First-principles data

Task: estimate the DFT (PBEsol) result for the Sb impurity on the (111) surface of Cu (Fm-3m) (vicinal (332) face without reconstruction, 11.7 Å terraces separated by close-packed B ledges (triangular microfacets), one Sb solute per 7.6 Å of ledge, incorporated in place of an edge Cu atom) (remark: converged only to about 0.04 eV).
Answer: ΔΦ relative to the clean surface 0.04 eV